DFT results

Nb at the coincidence interface of Mo(110) with N-terminated WC-type TaN(0001), one solute atom per 1.05 nm², matched at 15:14 surface cells, rotated by 0.4°, TaN strained by 1.4% and -0.7% by r2SCAN (remark: not checked against measurements; an idealized interface, with no sites tried inside the TaN; the fracture surfaces are metastable) → solute segregation energy to the free TaN fracture surface relative to a substitutional site in bulk Mo (negative if bound) -2.40 eV
In at the coincidence interface of Mo(110) with N-terminated TiN(111), one solute atom per 0.98 nm², matched at 14:13 surface cells, rotated by 0.8°, TiN strained by 0.2% and -2.7% by r2SCAN (remark: not checked against measurements; an idealized interface, with no sites tried inside the TiN; the fracture surfaces are metastable) → E$_{seg}$^FS, solute from a bulk substitutional site in Mo to the Mo fracture surface (negative = binding) -2.61 eV